Computed values

Task: estimate the r2SCAN+rVV10 result for a-Sn-In-Al-Zn-O (cation ratio Sn:In:Al:Zn = 29:28:25:18) (remark: a learned potential made the glass).
Answer: density 5.808 g/cm³, Young's modulus 121 GPa, mean coordination of the cations 5.16, mean bond length 2.024 Å and formation energy -2.09 eV/atom

Q: What does DFT-r2SCAN give for a-Al-Zr-Ti-O (cation ratio Al:Zr:Ti = 69:21:10) (remark: a learned potential made the glass)?
A: The static dielectric constant is 13.0.

Q: What does r2SCAN with HSE06's shift give for amorphous germanium-tellurium-selenium (39 at.% Ge, 13 at.% Te and 48 at.% Se) (remark: a learned potential made the glass)?
A: The refractive index at 1550 nm is 3.112.

Task: estimate the r2SCAN+rVV10 result for a-Si₃₄.₂Zr₇O₁₁.₂N₄₇.₆ (remark: a learned potential made the glass).
Answer: density 3.444 g/cm³, Young's modulus 202 GPa, mean coordination of the cations 4.27, mean bond length 1.821 Å and formation energy -1.51 eV/atom